{"compound": "amorphous InGaZnO4 of low density (4.75 g/cm³)", "system": "In atom (with a share of the trapped electrons; neighbours O at 2.13, 2.13 and 2.22 Å; nearest metal Zn at 2.64 Å; 1.95 Å from the defect) at an O vacancy holding one H (charge -1; as H on metal; the missing O was bonded to 1 In, 1 Ga and 1 Zn; nearest metals In at 2.0 Å, Zn at 2.0 Å, Ga at 2.0 Å, Ga at 3.0 Å and Zn at 3.7 Å)", "method": "r2SCAN ΔSCF", "remark": "not checked against measurements; a learned potential made the glass; it may ionize in a larger cell; metals trap two of the electrons, and in HSE06 such forms are almost never as stable as charge +1; without the cell's charged background, about 0.2 eV higher per unit of positive charge", "In 3d BE shift vs. mean In BE of the defect-free film [eV]": -1.16}